DFT results

[DFT-r2SCAN] ErFe2Co2B (space group Cmm2, No. 35) (remark: 4f moments left out): net moment = 0.00 μB/atom